Simulation summary

Cd2Zn2S3Se in P3m1, No. 156 (under biaxial strain of +1.5% in the (0001) plane, other dimensions fixed) was studied in DFT (PBEsol), where its lowest zone-center optical phonon frequency (negative if imaginary) equals 22.05 1/cm.
Within RPBE, HfVO4 in Pc, No. 7 (spin polarization neglected) is found to have a calculated band-gap energy of 0.00 eV.